Simulation summary

ordered Sc$_{0.5}$In$_{0.5}$N (P4/mmm, #123) was studied in LDA (remark: doubtful), where its hole mass (harmonic mean over directions) equals 0.544 m_e.

Within LDA, Sc6CoTe2 (P-62m) is found to have a density of states within about 0.2 eV of the Fermi level of 1.258 states/eV per atom.